Simulation summary

Formula; Symmetry; System; Method; Remark; Change in the relaxed work of separation per C atom (its segregation energy from the crystal to the new surface, negative if it embrittles) [eV]; Relative change in the relaxed work of separation (from the pure crystal's) [%]; Relaxed work of separation (both faces together) [J/m²]
Mo; Im-3m; cleavage through a sheet of interstitial C in the (100) plane, 2.52 C per nm² or 1 per 4 primitive cells of the plane, neutral cell, cut between atomic planes 1.58 Å apart; RPBE on rescaled r2SCAN geometries; "not checked against measurements; may be of another magnetic state"; -2.39; -15.9; 5.01